Calculated properties

Formula; Space group; Case; Functional; Remark; Result
Zr2As; I4/mmm; at 4 GPa; SevenNet-l3i5 (machine-learned potential); -; volume per atom 19 Å^3/atom
Sn4SSe2Te; C2/m; -; HSE06; -; volume per atom 28 Å^3/atom
LiAu3La4; P4/mmm; -; PBEsol; -; "calculated density 9.054 g/cm3; mean nearest-neighbour distance 3.186 Å; lattice parameter a 3.779 Å; c 14.82 Å; ⟨d_NN⟩ (La site, 14-fold coordination) 3.468 Å"
InAg2Ba2; Immm; -; OFR2; -; heat of formation -0.4 eV/atom
Sr2BN2H; R-3m; -; PBEsol; -; heat of formation -1.0 eV/atom
Sc2SbBi; P63/mmc; pressure: 2 GPa; HSE06; -; computed band gap E_g 0.0 eV
Zn2Ba2SiGe; P-6m2; -; MACE-MPA-0 (machine-learned potential); -; volume per atom 28 Å^3/atom
Cd4S2SeTe; P3m1; -; PET-OMat-S+D3(BJ) (machine-learned potential); without LO-TO splitting; maximum zone-center phonon frequency (no LO-TO splitting) 285 cm-1
cristobalite-type boron arsenate; -; +2.4% biaxial strain parallel to (110), zero out-of-plane strain; r2SCAN; -; "elastic strain energy 5.328 meV atom⁻¹; average in-plane stress (tensile positive) 3.546 GPa"
Be2HgZn3Te6; P3m1; -; PBEsol; -; computed band gap E_g 0.7 eV
Nb5TaN6; P-62m; -; PBEsol; -; room-temperature resistivity 18 uOhm cm
Ba2TiS2Te2; I4/mmm; on the lattice of Ba2ZrS2Te2; LDA; -; DOS near E_F (about ±0.2 eV) 0.299 states/eV per atom